{"formula": "PdCo3", "sg": "Immm, No. 71", "xc": "PBEsol", "electronic DOS in a window of about ±0.4 eV centered on the Fermi energy [states/eV per atom]": 1.065, "spin polarization near the Fermi level [%]": -68.61, "largest local magnetic moment (spin contribution) [μB]": 1.785}
{"formula": "HfGe2Si3N8", "sg": "R-3m", "xc": "PET-OMat-S+D3(BJ) (machine-learned potential)", "lowest q = 0 optical phonon frequency ν_opt (minus sign if imaginary) [cm⁻¹]": 100.5, "mean κ_lat (T = 300 K) [W m-1 K-1]": 10.64, "lattice thermal conductivity κ_⊥ (normal to c) at 300 K [W m-1 K-1]": 8.030, "lattice thermal conductivity in the c direction at 300 K [W m-1 K-1]": 15.86, "average lattice thermal conductivity of the isotopically pure crystal at 300 K [W m-1 K-1]": 10.86}
{"formula": "ordered Sn0.125Si0.875", "sg": "Amm2, No. 38", "xc": "r2SCAN", "longest Si–X distance (X = first-shell neighbor) [Å]": 2.534}
{"formula": "full-Heusler Co2MnSi", "case": "+4.5% biaxial strain in the (110) plane", "xc": "BLYP", "electronic DOS in a window of about ±0.2 eV centered on the Fermi energy [states/eV per atom]": 0.340, "Fermi velocity averaged over the Fermi surface [10⁵ m/s]": 4.872, "spin polarization near the Fermi level [%]": 93.79, "largest local magnetic moment (spin contribution) [μB]": 3.069, "strain energy [meV/atom]": 41.19, "mean in-plane stress σ_∥ (positive = tensile) [GPa]": 11.40, "experiment": "unstrained Co2MnSi (L21, Fm-3m): ordered moment = 3.6 μB (for Mn)"}
{"formula": "MgLiNaTe2", "sg": "I-4m2, No. 119", "xc": "HSE06", "calculated VBM–CBM gap [eV]": 2.41}
{"formula": "AgNi5", "sg": "P4/mmm, No. 123", "case": "on the lattice of Pd5Ag", "xc": "PBEsol+DMFT", "calculated VBM–CBM gap [eV]": 0.00}
{"formula": "TaCuAl4", "sg": "P4/mmm", "xc": "r2SCAN", "ρλ along the c-axis [10⁻¹⁶ Ω m²]": 12.68}
{"formula": "PdRaBr6", "sg": "R-3m, No. 166", "xc": "SOGGA", "E_form [eV atom⁻¹]": -1.10}
{"formula": "Be4SeTe3", "sg": "P-4m2", "case": "at 4 GPa", "xc": "PBEsol", "lowest q = 0 optical phonon frequency ν_opt (minus sign if imaginary) [cm⁻¹]": 76.20, "mean κ_lat (T = 300 K) [W m-1 K-1]": 55.33, "lattice thermal conductivity κ_⊥ (normal to c) at 300 K [W m-1 K-1]": 60.16, "lattice thermal conductivity in the c direction at 300 K [W m-1 K-1]": 45.67, "average lattice thermal conductivity of the isotopically pure crystal at 300 K [W m-1 K-1]": 82.80}
{"formula": "Al2MgSi2", "sg": "P-3m1, No. 164", "xc": "PET-OMAD-S (machine-learned potential)", "atomic volume [Å^3/atom]": 18.8}
{"formula": "In2ScYN4", "sg": "C2/m, No. 12", "case": "-1.2% biaxial strain in the (001) plane", "xc": "PBEsol", "strain energy [meV/atom]": 3.873, "mean in-plane stress σ_∥ (positive = tensile) [GPa]": -4.205}
{"formula": "ZrAlC2", "sg": "P4/mmm", "xc": "PBEsol", "bulk resistivity at room temperature [μΩ·cm]": 25.0}